Q: What does PBEsol give for VCrGaC (P-3m1)?
A: The lattice constant a is 2.870 Å, the lattice constant c is 12.52 Å, the density is 6.867 g/cm³, the mean distance to the nearest neighbour is 2.132 Å and the mean distance from Ga to its 12 nearest neighbours is 2.756 Å.

Task: estimate the revTPSS result for HfAuGeSi (P4/nmm, #129).
Answer: density of states within about 0.4 eV of the Fermi level 0.397 states/eV per atom